{"formula": "gas-phase dissociative electron attachment e⁻ + BMe2(NHMe) → BMe2 + NHMe⁻", "xc": "ωB97M-V//ωB97X-D3(BJ)", "remark": "not checked against measurements", "thermochemical onset at 0 K [eV]": 5.23}
{"formula": "gas-phase dissociative electron attachment e⁻ + GeH3(NMe2) → GeH3⁻ + NMe2", "xc": "CCSD(T)//ωB97X-D3(BJ)", "remark": "not checked against measurements", "thermochemical onset at 0 K [eV]": 1.48}
{"formula": "gas-phase dissociative electron attachment e⁻ + SnMeBr2 → SnMeBr + Br⁻", "xc": "CCSD(T)//ωB97X-D3(BJ)", "remark": "not checked against measurements", "thermochemical onset at 0 K [eV]": -1.33}
{"formula": "gas-phase dissociative ionization e⁻ + AcOMe → CH3OC(O)CH2 + H⁺ + 2 e⁻", "case": "parent molecule: methyl acetate", "xc": "ωB97M-V//ωB97X-D3(BJ)", "thermochemical onset at 0 K [eV]": 17.63}
{"formula": "gas-phase dissociative electron attachment e⁻ + MgMe → Mg + CH3⁻", "xc": "r2SCAN-D4//ωB97X-D3(BJ)", "remark": "not checked against measurements", "thermochemical onset at 0 K [eV]": 1.28}
{"formula": "gas-phase dissociative ionization e⁻ + Hf(OMe)4(OH2) → Hf(OMe)3(OH2)⁺ + OCH3 + 2 e⁻", "xc": "B2GP-PLYP-D3(BJ)//ωB97X-D3(BJ)", "remark": "not checked against measurements", "thermochemical onset at 0 K [eV]": 9.55}
{"formula": "the gas-phase ion-pair formation e⁻ + Ti(NH2)2(NMe2) → Ti(NH2)2⁺ + NMe2⁻ + e⁻", "xc": "CCSD(T)//ωB97X-D3(BJ)", "remark": "not checked against measurements", "thermochemical onset at 0 K [eV]": 9.74}
{"formula": "TaO2 + I⁺ + 2e⁻ channel in the electron ionization of gas-phase TaO2I", "xc": "PBE0-D3(BJ)//ωB97X-D3(BJ)", "remark": "not checked against measurements; includes a large, rough spin-orbit shift", "thermochemical onset at 0 K [eV]": 13.54}
{"formula": "ionizing electron–B(CO) collision yielding CO⁺ + B + 2e in the gas phase", "xc": "ωB97M-V//ωB97X-D3(BJ)", "remark": "not checked against measurements; unsure, as CCSD(T) disagrees", "thermochemical onset at 0 K [eV]": 15.15}
{"formula": "the gas-phase dissociative electron attachment e⁻ + SiF4 → SiF3 + F⁻", "xc": "B2GP-PLYP-D3(BJ)//ωB97X-D3(BJ)", "remark": "not checked against measurements", "thermochemical onset at 0 K [eV]": 3.59}
{"formula": "gas-phase dissociative electron attachment e⁻ + InMe(PH3) → InMe⁻ + PH3", "xc": "ωB97M-V//ωB97X-D3(BJ)", "remark": "not checked against measurements", "thermochemical onset at 0 K [eV]": 0.02}
{"formula": "Cl-atom loss on electron ionization of gaseous GeHCl2 (products: GeHCl⁺ + Cl + 2 e⁻)", "xc": "r2SCAN-D4//ωB97X-D3(BJ)", "remark": "not checked against measurements", "thermochemical onset at 0 K [eV]": 12.05}
{"formula": "gas-phase dissociative electron attachment e⁻ + AlH(NEtMe) → Al(NEtMe) + H⁻", "xc": "r2SCAN-D4//ωB97X-D3(BJ)", "remark": "not checked against measurements", "thermochemical onset at 0 K [eV]": 1.31}
{"formula": "gas-phase dissociative ionization e⁻ + NHSiMe3 → (CH3)2SiNH⁺ + CH3 + 2 e⁻", "case": "parent molecule: trimethylsilylaminyl radical", "xc": "CCSD(T)//ωB97X-D3(BJ)", "remark": "not checked against measurements", "thermochemical onset at 0 K [eV]": 10.13}
{"formula": "gas-phase ion-pair dissociation e⁻ + YF2 → YF⁺ + F⁻ + e⁻", "xc": "CCSD(T)//ωB97X-D3(BJ)", "remark": "not checked against measurements", "thermochemical onset at 0 K [eV]": 9.53}
{"formula": "the gas-phase dissociative electron attachment e⁻ + Ga(NEt2)3 → Ga(NEt2)2⁻ + NEt2", "xc": "PBE0-D3(BJ)//ωB97X-D3(BJ)", "remark": "not checked against measurements", "thermochemical onset at 0 K [eV]": 1.48}